NiCuZn6 in I4/mmm; r2SCAN; number of 3d electrons per nickel atom in filled states 9.1; DOS-weighted average of E − EF over occupied Ni 3d states -1.75 eV; number of 3d electrons per copper atom in filled states 9.8; DOS-weighted average of E − EF over occupied Cu 3d states -3.54 eV; number of 3d electrons per zinc atom in filled states 10; DOS-weighted average of E − EF over occupied Zn 3d states -7.93 eV